rhombohedral InCr2VO6 (space group R3) by r2SCAN+U => total magnetic moment per atom 0.0 Bohr magnetons per atom
orthorhombic BaGd2NiO5 (space group Immm) by r2SCAN+U => CBM effective mass 0.86 m_e